First-principles data

When a native C interstitial in 4H-carborundum (4H polytype, charge state 0, point group Cs) is calculated with RPBE at r2SCAN's lattice (remark: the ground state's spin is unsure), the bond length r(C–C) in the defect center is 1.363 Å. We ran RPBE at r2SCAN's lattice on C on O's site next to C on O's site in monoclinic HfO2 (P21/c) (charge 0, at a 4-fold site of O and a 3-fold site of O, C1 symmetry) and found that its bond length r(C–C) in the defect center is 1.394 Å. When O-site C next to O-site C in ordered Hf0.5Zr0.5O2 (No. 7) (polar o-phase, alternating Hf/Zr (001) layers, q = +2, 3-coordinate O site, defect point group C1) is calculated with HSE06 at r2SCAN's lattice, the bond length r(C–C) in the defect center is 1.245 Å. When C on Al's site next to C on Al's site in α-Al2O3 (R-3c) (charge -4, C1 symmetry) is calculated with HSE06 at r2SCAN's lattice, the bond length r(C–C) in the defect center is 1.298 Å. When a C atom (in C8H11O2Si; bonded to 2 C and Si) of reacted SiPh(OMe)3 (split into C8H11O2Si (on O) and CH3O (on Si)) on dried a-SiO2 with strained, exposed Si atoms and 1.4 free OH groups per nm² (adsorbed at an areal density of 0.69/nm²) is calculated with r2SCAN+rVV10 (remark: one small patch, and a learned potential made the glass; the surface is metastable, as it has a lower form; other products may be lower), the bond distance R(C–C) is 1.40 Å, the d_C-Si is 1.85 Å and the height above the topmost non-hydrogen atom of the adsorbate-free surface is 1.7 Å.